LiInW2O6 (space group No. 225); RPBE (remark: doubtful: it includes the strain energy of another functional's geometry); energy of mixing from LiWO3 and InWO3 in the R-3c structure 43.09 meV/atom